Simulation summary

Crystal & Symmetry & expt. & Functional & Result \\
\hline
Ir3Pt2Hg3Te6 & #63 & - & r2SCAN meta-GGA & mass density 11.53 g/cc; energy above the lowest-energy combination of other phases 80 meV atom⁻¹; energy of cohesion 3.63 eV atom⁻¹; electronic density of states at the Fermi level N(EF) 0.27 per eV per atom \\
Hf2Sc8N9 & #2 & - & r2SCAN meta-GGA & mass density 6.11 g/cc; energy above the lowest-energy combination of other phases 10 meV atom⁻¹; energy of cohesion 6.71 eV atom⁻¹; electronic density of states at the Fermi level N(EF) 0.19 per eV per atom \\
AcRu2Si2 & I4/mmm & - & r2SCAN meta-GGA & mass density 8.49 g/cc; energy of cohesion 5.98 eV atom⁻¹; electronic density of states at the Fermi level N(EF) 0.31 per eV per atom \\
CuNi2La2 & #63 & - & r2SCAN meta-GGA & mass density 7.22 g/cc; energy above the lowest-energy combination of other phases 3 meV atom⁻¹; energy of cohesion 4.46 eV atom⁻¹; electronic density of states at the Fermi level N(EF) 0.61 per eV per atom \\
Sn2KCsO3 & #166 & - & r2SCAN meta-GGA & mass density 4.43 g/cc; energy above the lowest-energy combination of other phases 20 meV atom⁻¹; energy of cohesion 3.91 eV atom⁻¹ \\
Pd5Ni & #129 & - & r2SCAN meta-GGA & mass density 11.46 g/cc; energy above the lowest-energy combination of other phases 19 meV atom⁻¹; energy of cohesion 4.19 eV atom⁻¹; electronic density of states at the Fermi level N(EF) 1.21 per eV per atom \\
ThNa2Br4Cl2 & #136 & - & r2SCAN meta-GGA & mass density 3.77 g/cc; energy above the lowest-energy combination of other phases 16 meV atom⁻¹; energy of cohesion 3.82 eV atom⁻¹ \\
AlSr2O3Cl & #129 & - & r²SCAN+rVV10 & mass density 4.56 g/cc; energy above the lowest-energy combination of other phases 13 meV atom⁻¹; energy of cohesion 5.70 eV atom⁻¹ \\
PdZn2 & Fddd & - & r2SCAN meta-GGA & mass density 9.39 g/cc; energy of cohesion 2.79 eV atom⁻¹; electronic density of states at the Fermi level N(EF) 0.23 per eV per atom \\
Nb3Ag2S6 & #36 & - & r2SCAN meta-GGA & mass density 5.31 g/cc; energy above the lowest-energy combination of other phases 1 meV atom⁻¹; energy of cohesion 4.91 eV atom⁻¹; electronic density of states at the Fermi level N(EF) 0.32 per eV per atom \\
Zr5Tl6C4 & P-3m1 & - & r2SCAN meta-GGA & mass density 9.71 g/cc; energy above the lowest-energy combination of other phases 42 meV atom⁻¹; energy of cohesion 5.33 eV atom⁻¹; electronic density of states at the Fermi level N(EF) 0.32 per eV per atom \\
Hf3H2S2 & I-4m2 & - & r2SCAN meta-GGA & mass density 10.13 g/cc; energy of cohesion 5.24 eV atom⁻¹; electronic density of states at the Fermi level N(EF) 0.162 per eV per atom \\
Cu2LaSr2O7 & #139 & - & r2SCAN meta-GGA & mass density 6.24 g/cc; energy above the lowest-energy combination of other phases 16 meV atom⁻¹; energy of cohesion 5.07 eV atom⁻¹; electronic density of states at the Fermi level N(EF) 0.17 per eV per atom \\
γ-Y2Si2O7 & - & density = 4.04 g/cm³ (γ, theoretical density) & r2SCAN meta-GGA & mass density 4.05 g/cc; energy above the lowest-energy combination of other phases -22 meV atom⁻¹; energy of cohesion 6.91 eV atom⁻¹ \\
CaPbV2O8 & Cc & - & r²SCAN+U & mass density 4.98 g/cc; energy above the lowest-energy combination of other phases 78 meV atom⁻¹ \\
SnTi3O & #63 & - & r2SCAN meta-GGA & mass density 6.24 g/cc; energy above the lowest-energy combination of other phases 59 meV atom⁻¹; energy of cohesion 5.34 eV atom⁻¹; electronic density of states at the Fermi level N(EF) 0.69 per eV per atom \\
Nb8La3O24 & #12 & - & r2SCAN meta-GGA & mass density 5.22 g/cc; energy above the lowest-energy combination of other phases 12 meV atom⁻¹; energy of cohesion 6.90 eV atom⁻¹; electronic density of states at the Fermi level N(EF) 0.08 per eV per atom \\
NbTlF6 & #148 & - & r²SCAN+rVV10 & mass density 5.54 g/cc; energy above the lowest-energy combination of other phases -46 meV atom⁻¹; energy of cohesion 4.92 eV atom⁻¹ \\
Ho3Er3Ta4B20 & P6/mmm & - & r²SCAN+rVV10 & mass density 10.31 g/cc; energy above the lowest-energy combination of other phases 1 meV atom⁻¹; electronic density of states at the Fermi level N(EF) 0.13 per eV per atom \\
CaAs2O6 & #162 & - & r2SCAN meta-GGA & mass density 4.58 g/cc; energy above the lowest-energy combination of other phases -79 meV atom⁻¹; energy of cohesion 4.67 eV atom⁻¹ \\
Be2SnGeP4 & I-4 & - & r²SCAN+rVV10 & mass density 3.73 g/cc; energy above the lowest-energy combination of other phases 12 meV atom⁻¹; energy of cohesion 4.00 eV atom⁻¹ \\
TcNaO2 & #166 & - & r2SCAN meta-GGA & mass density 5.81 g/cc; energy above the lowest-energy combination of other phases 161 meV atom⁻¹; energy of cohesion 4.78 eV atom⁻¹; electronic density of states at the Fermi level N(EF) 0.23 per eV per atom \\
Cr8Al7YSb8O48 & #35 & - & r²SCAN+U & mass density 5.51 g/cc; energy above the lowest-energy combination of other phases 53 meV atom⁻¹ \\
columbite Nb2MgO6 & - & density = 5.04 g/cm³ (columbite) & r2SCAN meta-GGA & mass density 4.98 g/cc; energy above the lowest-energy combination of other phases -57 meV atom⁻¹; energy of cohesion 6.51 eV atom⁻¹ \\